β-Ga₂O₃, Ga monovacancy, Ga site type: 4 × O at mean 1.84 Å, spin polarization 1 μB at q = -2 and 0 μB at q = -3, metastable minimum used for q = -2; DFT-r2SCAN (remark: one charge is never the lowest (negative U); such energies were too low in their lab check); Eem^vert (e⁻ capture, initial q = -2): 0.95 eV; vertical electron photoionization energy of the defect in charge state -3: 2.34 eV
dried amorphous SiO₂ substrate with exposed, strained silicon sites and 1.4 × 10¹⁴ free OH groups per cm², C atom (bonded to 3 H and C; one of 4 alike) of intact adsorbed SiH3(NiPr2), surface coverage 0.69 nm⁻²; PBEsol ΔSCF on r²SCAN+rVV10 geometries (remark: not checked against measurements; one small patch, and a learned potential made the glass; the surface is metastable, as it has a lower form; at best metastable, as a reacted form is lower); C 1s XPS chemical shift referenced to the C atom bonded to C and 3 H in the free SiH₃(NiPr₂) molecule: 0.13 eV
ZnInGaO4 (space group R3m), Fe on Zn's site, ordered model, charge +1, 5 unpaired electrons, no free-carrier scattering, 1e20 defects/cm³; HSE06 (partly with r²SCAN force constants) + T-matrix and Boltzmann transport (remark: the same calculation in r2SCAN missed its lab check on dopants that give free carriers; leaves out scattering by the defect's spin or reorientation; the real, disordered material conducts heat much less well); average phonon-defect scattering rate at 0.5 THz due to the mass difference only: 0.00010 ns⁻¹; average phonon-defect scattering rate at 1 THz due to the mass difference only: 0.0017 ns⁻¹; average phonon-defect scattering rate at 1.5 THz due to the mass difference only: 0.0094 ns⁻¹; average phonon-defect scattering rate at 2 THz due to the mass difference only: 0.037 ns⁻¹; average phonon-defect scattering rate at 3 THz due to the mass difference only: 0.49 ns⁻¹; average phonon-defect scattering rate at 4 THz due to the mass difference only: 2.2 ns⁻¹
hydroxylated α-Al₂O₃(0001) surface (15.3 bridging OH nm⁻²), reaction O-H* + O-AlMe(OiPr)* → (O)2Al(OiPr)* + CH4 (later ligand exchange; following O-H* + AlMe2(OiPr) → O-AlMe(OiPr)* + CH4; the grafted Al is bonded to one O and one OH of the surface), lateral cell area of 1.37 nm²; rev-vdW-DF2//r²SCAN+rVV10 (remark: r2SCAN+rVV10 missed its lab check on barriers); reaction barrier: 0.99 eV; barrier for the back reaction of the adsorbed products: 1.72 eV
a-In₂O₃, O atom (bonded to 4 In at 2.08 to 2.18 Å), quenched sample no. 1, free of defects; DFT-r2SCAN (remark: such values missed their lab check; a learned potential made the glass); ¹⁷O C_Q: -2.05 MHz; EFG tensor asymmetry: 0.55
aqueous half-reaction [IrCl(H2O)5]³⁺ + e⁻ ⇌ [IrCl(H2O)5]²⁺; LC-ωPBE-D3(BJ)/SMD//B3LYP-D4 with no outer waters and a literature proton hydration energy (remark: the same calculation in ωB97M-V/SMD missed its lab check; the method's mean absolute error on like measurements is 0.44 V; a structure keeps a stray imaginary mode); standard electrode potential relative to the standard hydrogen electrode (SHE): 2.78 V
gas-phase reaction Hf(CH3)2Cp2 + cyclo[NHSiH2NHSiH2] → Hf(cyclo[NSiH2NHSiH2])(CH3)2Cp + CpH, second reactant: a molecular model of a silazane ring of two Si; surface modeled: silicon nitride; transition-state theory with Eckart tunneling on ωB97M-V//ωB97X-D3(BJ) (remark: not checked against measurements; a structure keeps a stray imaginary mode); log10 of the high-pressure-limit rate constant (cm³ molecule⁻¹ s⁻¹) at 100 °C: -32.7; log10 of the high-pressure-limit rate constant (cm³ molecule⁻¹ s⁻¹) at 200 °C: -29.1; log10 of the high-pressure-limit rate constant (cm³ molecule⁻¹ s⁻¹) at 300 °C: -26.7; log10 of the high-pressure-limit rate constant (cm³ molecule⁻¹ s⁻¹) at 400 °C: -25.0
ring-C6 adsorbed on Al-terminated θ-CuAl2(001), ring-C6: a ring of bare carbon atoms; optB88-vdW//rev-vdW-DF2 (remark: the same calculation in rev-vdW-DF2 missed its lab check; the surface itself rearranges); ΔE_form (ref. CH₄(g) and H₂(g)): 11.29 eV